DFT results

PBE+D3(BJ) predicts that the (100) surface of Al5P4As (Imm2) (3.9 Å film) has an electron affinity of 3.71 eV.

MACE-MPA-0+D3(BJ) (machine-learned potential) gives In₂Sc₂Cd₂O₇N (#160) (distant dopant pair) an interaction energy of the pair (negative for attraction) of 0.190 eV.